Computed values

Crystal  Symmetry  System  Functional  Remark  Result
monoclinic HfO2  P21/c  nearest-neighbor Nb_Hf–La_Hf pair, charge +1, spin 1/2, about C1 symmetry, nucleus: Hf with 7 O at 2.00 to 2.42 Å, 2.2 Å from the atom with the most spin  PBEsol on HSE06 geometries  -  spin density integrated over the atom's Voronoi cell -0.009 electrons
α-quartz SiO2(0001) with 9.7 geminal SiOH/nm²  -  band of the Si-O stretch of O bonded to Hf and Si (mixed with the Hf-O stretch of O bonded to Hf and Si; one mode per cell) at the reacting site after the step O-H* + HfCl4 → O-HfCl3* + HCl, 1.4 nm² cell  DFT-PBEsol  the product may have lower forms  average bond length for the stretching mode 1.615 Å
β-Si3N4  P63/m  Mg on Si's site next to interstitial O, charge -1, spin 1/2, about Cs symmetry  DD-PBE0 on HSE06 geometries  -  total magnesium spin population 0.01 electrons; total nitrogen spin population 0.37 electrons; total oxygen spin population 0.60 electrons; total silicon spin population 0.02 electrons
gaseous Si(CF3)F  -  name: fluoro(trifluoromethyl)silicon  G0W0@ωB97X-D3(BJ)//ωB97X-D3(BJ)  not checked against measurements  electron binding energy of occupied level 8, numbered downward from the highest with degenerate levels taken together 20.3 eV; electron binding energy of occupied level 9, numbered downward from the highest with degenerate levels taken together 23.5 eV; electron binding energy of occupied level 10, numbered downward from the highest with degenerate levels taken together 38.0 eV; electron binding energy of occupied level 11, numbered downward from the highest with degenerate levels taken together 40.5 eV
(111) face of bare iridium  -  ordered monolayer of the thiol C6HF5S (R-SH → RS* + ½ H2, R = pentafluorophenyl), 3.93 molecules per nm², 2 per cell  rev-vdW-DF2  not checked against measurements  bare-surface work function Φ_0 5.80 eV
amorphous In-Ga-Zn oxide (In:Ga:Zn = 2:3:1)  -  O atom (bonded to 2 In and 2 Ga; 3.58 Å from the defect) at an O vacancy (charge +2; the missing O was bonded to 2 In and 2 Ga; nearest metals Ga at 2.1 Å, In at 2.3 Å, Ga at 2.4 Å, In at 2.7 Å and Ga at 3.3 Å)  LAK on r2SCAN geometries  such values missed their lab check; a learned potential made the glass  ¹⁷O QCC (C_Q) 1.77 MHz
Ru(CO)4 on Ru/Si-terminated RuSi(110) (CsCl type) with 14.4 Si/nm² precoverage  -  0.97 nm² cell  rev-vdW-DF2  an adsorbed state may be short-lived  net Bader charge of the adsorbate -0.71 e; ΔΦ (after minus before adsorption) 0.62 eV; highest-frequency harmonic mode of the adsorbate 2038 1/cm
stibnite Sb2S3  Pnma  Li_i  r2SCAN+rVV10  this charge state isn't settled  Bader charge on Li for defect charge state q = -1 0.87 e
PtSi  Pnma  free-standing 1.45 nm thick (010) film, 8 atomic layers, 300 K, current along [001]  PBEsol + non-self-consistent spin-orbit coupling on rescaled r2SCAN geometries  not checked against measurements  conductance per unit width in the ballistic limit (Fermi energy shifted by -0.2 eV) 5.10 G₀/nm; conductance per unit width in the ballistic limit (Fermi energy shifted by -0.1 eV) 5.43 G₀/nm; conductance per unit width in the ballistic limit (Fermi energy shifted by +0.1 eV) 5.61 G₀/nm; conductance per unit width in the ballistic limit (Fermi energy shifted by +0.2 eV) 5.67 G₀/nm
In-Ga-O in the amorphous phase (In:Ga at. ratio 1:2)  -  O atom (bonded to 3 Ga; to 1 In and 2 Ga without the defect; 3.91 Å from the defect) at an O vacancy holding one H (charge -1; as H on metal; the missing O was bonded to 3 In and 1 Ga; nearest metals Ga at 1.8 Å, In at 2.2 Å, In at 2.4 Å, In at 2.7 Å and Ga at 2.8 Å)  LAK on r2SCAN geometries  such values missed their lab check; a learned potential made the glass; metals trap two of the electrons, and in HSE06 such forms are almost never as stable as charge +1; includes a lasting rearrangement of the glass  ¹⁷O QCC (C_Q) 5.31 MHz
amorphous HfOF2  -  reaction HfI2* + 2 F* → Hf vacancy + HfF2I2(g) at a top Hf atom (originally bonded to 6 F), 1.39 nm² cell  RPBE//r2SCAN+rVV10  not checked against measurements; a state may be metastable; one site of one small amorphous model  desorption energy (E_des) of the etch product -0.09 eV
(Y, W):ZrO2, antipolar orthorhombic Pbca, Y/(all cations) = 12.5%, W/(all cations) = 6.25%  -  stress-free, one quasi-random Zr26Y4W2O64 cell  DFT (r2SCAN)  not checked against measurements  pseudocubic lattice parameter, shortest axis 5.077 Å; middle pseudocubic lattice parameter 5.123 Å; longest pseudocubic axis 5.288 Å
O dangling bond (backed by one Si) with added H near the interface of amorphous SiO2 on monolayer MoS2  -  0.5 Å into the amorphous SiO2 from interface 1  HSE06+D3(BJ)  one site in one model; includes a wider rearrangement of the stack; the defect moves or rebonds away from this site; a lower structure may be missing; this method missed its lab check  binding energy (positive if bound) relative to interstitial H 5.1 Å into the amorphous SiO2 (Fermi level at the VBM of monolayer MoS2) 1.44 eV
p(2×2) asymmetric-dimer reconstruction of clean Si(100)  -  O atom (bonded to Mo, and to Si of the surface; O-Mo 1.83 Å, O-surface Si 1.74 Å) of intact adsorbed MoO2Cl2, coverage 0.85 per nm²  r2SCAN ΔSCF on r2SCAN+rVV10 geometries  not checked against measurements; at best metastable, as a reacted form is lower  O 1s CLS in the initial-state approximation, relative to O bonded to Mo in isolated MoO2Cl2 molecules 0.23 eV
In-Ga-O in the amorphous phase (In:Ga at. ratio 3:1)  -  In atom (bonded to 5 O; 3.43 Å from the defect) at two interstitial H from a split H2 (charge 0; as one H on metal and a hydroxyl; the metals nearest to either H are In at 1.9 Å, In at 2.4 Å, Ga at 2.4 Å, In at 2.5 Å and In at 2.9 Å)  DFT (r2SCAN)  not checked against measurements; a learned potential made the glass; with the core hole its sign may differ  initial-state In 1s core-level binding energy shift relative to the In average in the defect-free film 0.63 eV; initial-state In 1s core-level binding energy shift relative to the same atom in the defect-free structure 0.09 eV
amorphous Si40O70 cell representing SiOₓ at x = 1.75  -  reaction Si-Si + HCl → Si-Cl + H-Si of one molecule with one Si-Si bond, at one 2.3 Å bond picked for a low product, with the attacked Si bonded to 3 O and 1 Si, and the leaving Si to 3 O and 1 Si at angles of 110°, 110° and 111° to the bond, in the product  r2SCAN+rVV10  the glass is a bond-switching model  q_Bader(attacked Si) 3.21 e; leaving Si Bader charge 3.13 e; partial charge (Bader) on the molecule's Cl -0.75 e; atoms-in-molecules (AIM) net charge of the transferred hydrogen -0.67 e
monoclinic ZrO2  P21/c  Ti on Zr's site next to interstitial O, charge 0, atom: O with 1 O at 1.48 Å and 3 Zr at 2.12 to 2.71 Å, part of the defect  HSE06 ΔSCF on r2SCAN geometries  such values missed their lab check  O 1s XPS chemical shift vs. the mean of all oxygen sites in the defect-free crystal 2.09 eV
O-deficient orthorhombic Pca2_1 ZrO2 with uncompensated vacancies on 3.12% of the O sites  -  (111) film at +2% biaxial strain, Zr32O62 cell, uniform polarization reversal with the polar and spacer layers swapping roles  r2SCAN+rVV10  not checked against measurements  polarization switching barrier 31.1 meV per formula unit; energy offset of the reversed-polarization state from the starting state, without dopant migration 14.2 meV per formula unit; spontaneous polarization P_s (half the switched charge along c) 48.8 μC/cm²; spontaneous polarization along the film normal 27.8 μC/cm²
cubic SrO (strontium oxide)  Fm-3m  (100) facet, 15.5 Å slab, relaxed in the 1×1 cell, cut between atomic planes 2.58 Å apart, with Sr and O outermost on both sides  DFT (r2SCAN)  may be a surface state  binding energy of the highest occupied state relative to the vacuum level 3.75 eV
the reaction NH3* + Br* → NH2* + HBr* on Si-terminated HfSi(210) (axes b < c < a)  -  -  harmonic transition-state theory on RPBE//rev-vdW-DF2  a lower path, on which other bonds change too, may exist  log10 of the forward rate constant in site⁻¹ s⁻¹ at 200 °C and unit coverages -11.1; log10 of the forward rate constant in site⁻¹ s⁻¹ at 300 °C and unit coverages -6.9; log10 of the forward rate constant in site⁻¹ s⁻¹ at 400 °C and unit coverages -4.1; log10 of the backward rate constant in site⁻¹ s⁻¹ at 300 °C and unit coverages 9.3
step in which adsorbed PtF6 and adsorbed Si react to give adsorbed PtF5 and adsorbed SiF on Pt(111)  -  -  harmonic transition-state theory on rev-vdW-DF2  this method missed its lab check on barriers; the saddle is only one stage's, and another may be higher; DFT didn't follow the whole path  log10 of the backward rate constant in site⁻¹ s⁻¹ at 300 °C and unit coverages -11.1
reaction Cu(hfac)(vtms)* → Cu(vtms)* + hfac* on Al/Cu-terminated η2-CuAl(001) (axes b < c < a)  -  hfac: hexafluoroacetylacetonate, vtms: vinyltrimethylsilane, SiC5H12  harmonic transition-state theory on rev-vdW-DF2  this method missed its lab check on barriers; it probably has a faster way to split  log10 of the forward rate constant in s⁻¹ at 200 °C 9.3; log10 of the forward rate constant in s⁻¹ at 300 °C 9.9; log10 of the forward rate constant in s⁻¹ at 400 °C 10.3; log10 of the backward rate constant in site⁻¹ s⁻¹ at 300 °C and unit coverages 6.5; log₁₀ of the surface reaction probability per collision from the gas phase at 300 °C 0.0
one Mn atom adsorbed on the Mo(110) slab with an applied equibiaxial tensile strain of 3%  -  -  DFT-PBEsol  not checked against measurements  hopping barrier along the easiest diffusion direction 0.307 eV
Lu2Ni2Al  Immm  (111) top surface, current in that plane and perpendicular to [1-10], single crystal with fully diffuse surfaces  r2SCAN + a Boltzmann size-effect model  not checked against measurements; its bulk resistivity comes from a calculation that missed its lab check  ρ(295 K) of a square wire, w = h = 5 nm 47.3 uOhm cm; ρ(295 K) of a square wire, w = h = 10 nm 34.6 uOhm cm; ρ(295 K) of a square wire, w = h = 20 nm 28.3 uOhm cm
the second transition state in the aqueous cleavage of the Si-O bond of Si(OH)F2-OSiH3 (a cluster model of SiO2) by H3PO4  -  4 further explicit waters, etchant at 1 mol/L, associative path; at this point: H transfer  ωB97M-V/SMD//B3LYP-D4  -  Wiberg bond index of the Si–O bond to the leaving group 0.46; q_IAO(central Si) 1.97 e; intrinsic atomic orbital (IAO) charge of the departing oxygen -0.90 e
wurtzite AlN  P63mc  Au on Al's site, charge 0, spin 1, about C1 symmetry, nucleus: Al with 4 N at 1.86 to 1.89 Å, 3.25 Å from the atom with the most spin  r2SCAN on HSE06 geometries  -  e²qQ/h of ²⁷Al -2.68 MHz; spin density integrated over the atom's Voronoi cell 0.001 electrons
anatase TiO2(001) ALD starting surface with 4.7 terminal hydroxyls (OH) per nm²  -  reaction OH* + NH3 → NH2* + H2O (surface group's replacement), 1.28 nm² cell  transition-state theory on HSE06-D3(BJ)//r2SCAN+rVV10  not checked against measurements; a barrierless path may exist; the barrier may be largely the molecule's release from another site; the products lie above the transition state  log10(rate/s⁻¹) per free site from the gas at 1 Torr, 100 °C -4.6; log10(rate/s⁻¹) per free site from the gas at 1 Torr, 200 °C -3.1; log10(rate/s⁻¹) per free site from the gas at 1 Torr, 300 °C -2.2; log10(rate/s⁻¹) per free site from the gas at 1 Torr, 400 °C -1.5; log10 of the rate constant in s⁻¹ from the adsorbed state at 100 °C -3.6; log10 of the rate constant in s⁻¹ from the adsorbed state at 200 °C -0.1
CH2CHNH2 adsorbed on Al-terminated Ni2Al3(10-11)  -  -  optB88-vdW//rev-vdW-DF2  the same calculation in rev-vdW-DF2 missed its lab check on binding energies  ΔG of adsorption at 200 °C and a pressure of 10 Pa, harmonic adsorbate model -0.95 eV; ΔG of adsorption at 300 °C and a pressure of 10 Pa, harmonic adsorbate model -0.66 eV; ΔG of adsorption at 400 °C and a pressure of 10 Pa, harmonic adsorbate model -0.37 eV
P42/nmc-phase Hf0.5Zr0.5O2 whose cation sites are 12.5% Pr and whose O sites are 3.12% vacant, the vacancies compensating the dopant  -  stress-free, one quasi-random Hf14Zr14Pr4O62 cell  DFT-PBEsol  not checked against measurements; the tetragonal cell is distorted, and is tetragonal only on average  mean electronic dielectric constant 5.28
Na/In co-substituted wurtzite ZnO with cation-site fractions of 4.17% Na and 4.17% In  -  stress-free, one quasi-random Zn44Na2In2O48 cell, lowest unconstrained path found for polarization reversal in 48 formula units  HSE06 on r2SCAN+rVV10 geometries  -  computed energy gap (at the transition state) 2.41 eV
solid Yb(C11H24N3)(C5H5)2 (C11H24N3 has SMILES CC(C)[N-]C(=NC(C)(C)C)NC(C)C)  -  molecular crystal, space group Pbca, 8 formula units per primitive cell  rev-vdW-DF2  -  ρ_calc 1.604 g cm⁻³; smallest lattice constant 10.816 Å; second-longest unit-cell edge 14.829 Å; longest unit-cell edge 25.900 Å
amorphous In2O3  -  O atom (neighbours In at 2.07 Å (which has 5 O), In at 2.08 Å (5 O), In at 2.22 Å (6 O)), defect-free, quenched sample 7, 1 eV broadening, energy scale calibrated to ZnO's measured peak  r2SCAN with half a core hole  not checked against measurements; a learned potential made the glass  O K-edge absorption intensity at the top of peak 1 of 2 (as a cross section) 0.97 Mb; maximum cross-section σ_max of O K-edge absorption peak 2 of 2 1.03 Mb